Calculated properties

According to PBEsol, In₅N₂P₂As (space group I-4m2) (+2% biaxial (001) strain at constant perpendicular cell length) has a strain energy per atom of 9.024 meV per atom and a mean in-plane normal stress in the tension-positive convention of 3.357 GPa.